First-principles data

Q: What does LC-ωPBE-D3(BJ)/SMD//B3LYP-D4 give for aqueous-phase Si–O bond scission in the SiO2 cluster model SiF3-OSi(OH)3 by CH3COOH (3 further explicit waters, etchant at 1 mol/L, associative path) (remark: this method missed its lab check; the change with temperature is unreliable)?
A: The log10 of the Eyring rate constant per bond (s⁻¹) at 80 °C and 1 M etchant is 3.7.

Task: estimate the DD-PBE0 result for Cl on O's site in amorphous Ga-Zn oxide (Ga:Zn = 5:1) (at an O site originally bonded to Ga at 1.81 Å, Ga at 1.92 Å, Zn at 2.02 Å) (remark: a learned potential made the glass; not checked against measurements; one site in one model).
Answer: Fermi level, counted upwards from the conduction band minimum, at which the ion takes two electrons and parts into a neutral O vacancy and a distant ion (charge +1) -0.70 eV

Task: estimate the HSE06 + transition-state theory with r2SCAN prefactors result for an interstitial N2 molecule in amorphous In-Ga-Zn oxide (In:Ga:Zn = 10:1:1) (mean over sites beside voids) (remark: a learned potential made the glass; not checked against measurements; a lower hop is often missed; one hop doesn't show how mobile it is).
Answer: lg of the lowest-barrier N2 hop rate in s⁻¹ at 100 °C and charge 0 -5.2, lg of the lowest-barrier N2 hop rate in s⁻¹ at 250 °C and charge 0 -0.1 and lg of the lowest-barrier N2 hop rate in s⁻¹ at 400 °C and charge 0 2.7

Task: estimate the HSE06 on r2SCAN geometries result for an In atom (bonded to 6 O; 3.61 Å from the defect) at an O vacancy (charge +2; the missing O was bonded to 4 In; nearest metals In at 1.8 Å, In at 2.3 Å, In at 2.5 Å, In at 2.8 Å and Ga at 3.5 Å) in amorphous In-Ga-O with In:Ga = 2:1 (remark: such values missed their lab check, which had only other elements; a learned potential made the glass; includes a lasting rearrangement of the glass).
Answer: C_Q(¹¹⁵In) -136 MHz

Task: estimate the r2SCAN+rVV10 result for bilayer H-WTe2 with 3R-type AbA BcB stacking (sites lettered from the bottom, anions in capitals) (remark: not checked against measurements).
Answer: absolute K-point VBM position (referenced to the vacuum above) -4.880 eV, VBM weight on layer 1 from the bottom 1 %, VBM weight on layer 2 from the bottom 99 %, conduction band edge at K with respect to the vacuum level above the slab -3.759 eV, wavefunction weight on layer 1 from the bottom at the conduction band edge E_c 100 % and wavefunction weight on layer 2 from the bottom at the conduction band edge E_c 0.00 %

Task: estimate the G0W0@ωB97X-D3(BJ)//ωB97X-D3(BJ) result for gaseous Co(CO)(NO)(PMe3) (name: carbonyl(nitrosyl)(trimethylphosphine)cobalt) (remark: not checked against measurements; spin-contaminated).
Answer: electron binding energy of occupied level 37, numbered downward from the highest with degenerate levels taken together 24.9 eV, electron binding energy of occupied level 38, numbered downward from the highest with degenerate levels taken together 33.4 eV and electron binding energy of occupied level 39, numbered downward from the highest with degenerate levels taken together 34.3 eV

Q: What does r2SCAN+rVV10 give for wurtzite ZnO with S on 8.33% of the anion sites (stress-free, Zn48O44S4 cell) (remark: not checked against measurements)?
A: The thickness-extensional coupling factor squared, k_t² is 7.6 %.

Task: estimate the HSE result for bismuth substituting for gallium in beta-Ga2O3 (No. 12) (on the 4i site with 6 O neighbours at a mean 2.00 Å, with the pure elements as reservoirs) (remark: not checked against measurements).
Answer: defect formation energy of the +2 charge state for E_F at the valence band edge -0.14 eV

Task: estimate the PBE0-D3(BJ)/SMD//B3LYP-D4 result for the reaction of the HF2⁻ anion with SiH2(OH)–SnH3 (model compound for SiGeSn) that cleaves the Si–Sn linkage in water (3 further explicit waters, etchant at 1 mol/L, an alternative to the lowest path found, direct path with no adduct) (remark: this method missed its lab check).
Answer: activation free energy at 25 °C (largest rise from the reactants or any earlier minimum) 56.7 kJ mol⁻¹

Task: estimate the HSE06 on r2SCAN geometries result for an O atom (bonded to 1 In, 1 Ga and 2 Zn; 2.47 Å from the defect) at an O vacancy with one H 2.2 Å away (charge -1; as H on metal; the missing O was bonded to 2 In and 1 Ga; the metals nearest to the vacant site are In at 1.4 Å, In at 1.9 Å, Ga at 2.9 Å, Zn at 3.0 Å and Ga at 3.1 Å) in low-density a-InGaZnO4 model with ρ = 5.53 g·cm⁻³ (remark: such values missed their lab check; a learned potential made the glass; it may ionize in a larger cell; metals trap two of the electrons, and in HSE06 such forms are almost never as stable as charge +1; the sign means little, as η is near 1).
Answer: electric quadrupole coupling constant C_Q of the O-17 nucleus -4.57 MHz

Task: estimate the rev-vdW-DF2//r2SCAN+rVV10 result for the reaction SiH3* → SiH2* + H* (further dissociation; following SiH3(NiPr2) → SiH3* + NiPr2*; the grafted Si is bonded to one Ge of the surface) on bare Ge(100) with asymmetric dimers in a p(2×2) arrangement (1.28 nm² cell) (remark: not checked against measurements; a lower path may exist; a spin crossing wasn't calculated; a structure isn't fully relaxed; its electronic state is in doubt).
Answer: E_a 1.42 eV

Q: What does r2SCAN+rVV10 give for the reaction Sr-O + NH3 → Sr-NH2 + H-O of one molecule with one Sr-O bond in SrTiO3 glass (at one 2.54 Å bond picked for a low transition state, with the attacked Sr bonded to 6 O, and the leaving O to 1 Ti and 3 Sr at angles of 98°, 109° and 133° to the bond) (remark: this method missed its lab check on reaction energies; a learned potential made the glass; other bonds change too; the search is unsure in glasses with a metal; the attacked bond doesn't fully break)?
A: The ΔG of reaction at 25 °C, 1 bar per gas is 0.65 eV, the ΔG of reaction at 400 °C, 1 bar per gas is 1.30 eV and the ΔG of reaction at 900 °C, 1 bar per gas is 2.12 eV.

Q: What does HISS give for near-interface Ga vacancy in a pseudomorphic Al0.5Ga0.5N/GaN(0001) heterostructure (4.2 Å into the GaN from interface 2, the N face, (000-1), of GaN against Al0.5Ga0.5N, at a site bonded to 4 N) (remark: one site in one model; the same calculation in HSE06 missed its lab check)?
A: The U_eff (q = -1) is 0.47 eV and the U_eff (q = -2) is 0.43 eV.

Q: What does optB88-vdW on rev-vdW-DF2 geometries give for an ordered monolayer of the amine C10H6F17N (R-NH2 → RNH2*, R = 1H,1H,2H,2H-perfluorodecyl) on bare wurtzite ZnO(10-10) (2.39 molecules per nm², 2 per cell) (remark: this kind of calculation missed its lab check; such changes were mostly too negative)?
A: The change in work function after coating, taken as the vacuum-level step with band bending neglected is -1.18 eV.

Q: What does rev-vdW-DF2 give for an ordered monolayer of the phosphonic acid C11H25O3P (R-PO(OH)2 → RPO3H* + ½ H2, R = undecyl) on bare (111)-oriented rhodium surface (4.02 molecules per nm², 1 per cell) (remark: this kind of calculation missed its lab check; such changes were mostly too negative)?
A: The work function shift relative to the uncoated surface is -1.32 eV.

Q: What does ωB97M-V/SMD//B3LYP-D4 with 12 explicit outer waters give for the aqueous equilibrium [Cr(C2H8NO)(OH)(H2O)4]³⁺ + C2H7NO ⇌ [Cr(C2H7NO)(C2H8NO)(OH)(H2O)2]³⁺ + 2 H2O (ligand, in any protonation state: ethanolamine) (remark: this method missed its lab check; the method's mean absolute error on like measurements is 2.5 log units)?
A: The log10 K_assoc at T = 25 °C is 6.2 and the Δ_rG⦵(25 °C) is -35.3 kJ mol⁻¹.

Q: What does r²SCAN give for interstitial Cl in TiB2 (P6/mmm) (under 1 bar of Cl2, if no compound forms) (remark: not checked against measurements)?
A: The log10 of the chlorine solubility (atoms per host atom) at 100 °C is -168.6, the log10 of the chlorine solubility (atoms per host atom) at 400 °C is -95.8 and the log10 of the chlorine solubility (atoms per host atom) at 800 °C is -62.0.

Task: estimate the r2SCAN+rVV10 result for polar Pca2₁ ZrO2 with cation-site fractions of 3.12% Zn and 3.12% Mo (stress-free, one quasi-random Zr30ZnMoO64 cell, uniform polarization reversal with oxygen crossing the cation planes, through Pbcm) (remark: not checked against measurements).
Answer: polarization switching barrier 123.0 meV per formula unit, total energy change on polarization reversal with the dopant configuration frozen -1.2 meV per formula unit and half the switched polarization along c 68.2 μC cm⁻²

Q: What does r2SCAN on r2SCAN+rVV10 geometries give for an O atom (bonded to C and Ti) of intact adsorbed Ti(OMe)4 on bare (111)-oriented iridium surface (coverage 0.98 per nm²)?
A: The O Bader charge (ground state) is -1.13 e, the q_Bader(O) with the core hole (hole charge included) is -0.69 e and the change in adsorbate Bader electron population from the ground state to the core-hole state (overestimates electron transfer) is 0.65.

Q: What does r²SCAN give for vacancy-mediated migration of manganese in RhAl (No. 221) (on Al's site, paired with a vacancy of Al) (remark: this method missed its lab check)?
A: The activation energy of diffusion at a fixed vacancy concentration is 2.68 eV.

Q: What does HSE give for argon in an interstitial position in rutile GeO2 (No. 136) (remark: the carriers may be the host's own; a lower state may be missing; the guest may have taken a host atom's site; this method missed its lab check)?
A: The maximum stable charge state, q_max is 2 e.

Q: What does HSE give for a regular Si atom (as a self-trapping site) near the interface of SiO2 on Si3N4 (2.4 Å into the amorphous Si3N4 from interface 1, at a site bonded to 4 N) (remark: one site in one model)?
A: The net magnetic moment (spin only) in charge state -1 is 1 μ_B and the largest atomic Hirshfeld spin population, on Si, charge state -1 is 0.51 μ_B.

Q: What does ωB97M-V/SMD//B3LYP-D4 give for the aqueous oxidation of the Si-As bond of SiF3-AsH2 (a cluster model of arsenic-doped silicon) by peracetic acid (3 further explicit waters, etchant at 1 mol/L, an alternative to the lowest path found, multistep oxidation) (remark: this method missed its lab check; rough, as a constrained structure stands in for a saddle)?
A: The activation free energy at 25 °C (largest rise from the reactants or any earlier minimum) is 72.8 kJ mol⁻¹.

Task: estimate the B3LYP-D4/C-PCM result for the second intermediate in the aqueous cleavage of the Ge-O bond of Ge(OH)F2-OSiH3 (a cluster model of SiGe's oxide) by OH⁻ (3 further explicit waters, etchant at 1 mol/L, associative path; at this point: adduct).
Answer: Ge–O distance to the leaving group 1.787 Å